First-principles data

Q: What does DFT (r2SCAN) give for a Ga atom (bonded to 5 O; to 4 O without the defect; 3.85 Å from the defect) at an O vacancy holding one H (charge -1; as H on metal; the missing O was bonded to 1 In, 1 Ga and 1 Zn; nearest metals Zn at 1.6 Å, In at 2.0 Å, Ga at 2.5 Å, Zn at 3.1 Å and Zn at 3.5 Å) in amorphous InGaZnO4 (cooled at 270 K/ps) (remark: such values missed their lab check; a learned potential made the glass; it may ionize in a larger cell; metals trap two of the electrons, and in HSE06 such forms are almost never as stable as charge +1; includes a lasting rearrangement of the glass; the sign means little, as η is near 1)?
A: The quadrupole coupling C_Q of ⁷¹Ga is -16.5 MHz and the field-gradient asymmetry η is 1.

Q: What does LAK on r2SCAN geometries give for a Ga atom (bonded to 5 O at 1.84 to 1.99 Å) in a-Ga$_{2}$O$_{3}$ (pristine, quenched model 3) (remark: such values missed their lab check; a learned potential made the glass)?
A: The quadrupole coupling C_Q of ⁷¹Ga is -17.1 MHz.

Q: What does LAK on r2SCAN geometries give for a Ga atom (bonded to 4 O at 1.83 to 1.91 Å) in amorphous In-Ga-Zn-O (In:Ga:Zn = 1:3:2) (pristine, quenched model 5) (remark: such values missed their lab check; a learned potential made the glass; the sign means little, as η is near 1)?
A: The quadrupole coupling C_Q of ⁷¹Ga is -11.3 MHz.

Task: estimate the DFT (r2SCAN) result for a Ga atom (bonded to 4 O at 1.82 to 1.89 Å) in amorphous InGaO_x (In/Ga = 3/1) (pristine, quenched model 3) (remark: such values missed their lab check; a learned potential made the glass).
Answer: quadrupole coupling C_Q of ⁷¹Ga 21.1 MHz and field-gradient asymmetry η 0.05

Q: What does DFT (r2SCAN) give for a Ga atom (bonded to 4 O; 3.80 Å from the defect) at interstitial H (charge +1; as a hydroxyl; nearest metals Ga at 2.4 Å, Ga at 2.4 Å, Ga at 2.9 Å, Ga at 3.1 Å and Ga at 3.7 Å) in amorphous GaZnO_x (Ga/Zn = 1/1) (remark: such values missed their lab check; a learned potential made the glass)?
A: The quadrupole coupling C_Q of ⁷¹Ga is 12.0 MHz and the field-gradient asymmetry η is 0.58.